First-principles data

Task: estimate the HSE06 result for an O atom (bonded to 2 Si at 1.60 to 1.68 Å with an angle of 154°; 2.5 Å from the defect's centre; 0.3 Å into the amorphous SiO2 from the interface) at a regular Si-Si bond with added F (charge -1; 1.2 Å into the Si from the interface) in a stack of N-incorporated SiO2 on Si(001) (remark: one small model of the interface; atoms move off their sites).
Answer: IAO atomic charge of oxygen in the electronic ground state -0.90 e